Compound & Theory & Result \\
\hline
Pt/Ir(111) at −2% strain, 285 °C & RPBE & mean d-band energy -2.77 eV; lowest swap energy with the first subsurface layer 0.61 eV; energy change upon adsorption of CO -0.870 eV \\
Pd(111) with a surface layer of Pd3Au (T = 120 °C, strain = +1.5%) & VASP (RPBE) & mean d-band energy -1.46 eV; lowest swap energy with the first subsurface layer 0.34 eV; ν_M–CO (atop) 435 1/cm; C–O stretch frequency of on-top CO 2065 1/cm \\
Ag(111) with a surface layer of Ag3Pd (T = 30 °C, strain = −1%) & RPBE & mean d-band energy -3.77 eV; lowest swap energy with the first subsurface layer -0.22 eV; energy change upon adsorption of CO -0.929 eV \\
Rh/Ru/Ir(111) (ε = +2%, T = 50 °C) & VASP (RPBE) & mean d-band energy -1.77 eV; lowest swap energy with the first subsurface layer 0.43 eV; energy change upon adsorption of CO -1.43 eV; ν_M–CO (atop) 464 1/cm \\